First-principles data

## CuMg2NiO4 (Imma)
r2SCAN+U results
shear modulus μ: 101 GPa
E: 252 GPa

## L10 PdCd
r2SCAN+rVV10 results
shear modulus μ: 49 GPa
E: 132 GPa

## WFe2Co9Ga4 (P4/mmm)
r²SCAN results
shear modulus μ: 101 GPa
E: 259 GPa

## LuScOsAu (P4/nmm)
r²SCAN results
shear modulus μ: 45.2 GPa
E: 122 GPa